Simulation summary

Calculations on the reaction SiH4(g) → SiH3* + H* (dissociative adsorption; SiH3 goes to the In atom and H to the N atom) at two top atoms that face each other across a trough (bare In and bare N) on InN(10-10) clean surface (surface supercell of 1.61 nm²) with r2SCAN+rVV10 yield a R(Si-In) in the transition-state geometry, new bond of 3.18 angstrom, a R(H-N) in the transition-state geometry, new bond of 1.49 angstrom, a transition-state interatomic distance of the Si–H bond broken in the reaction of 1.69 angstrom and a lower bound on the magnitude of the imaginary frequency at the transition state of 981 cm-1.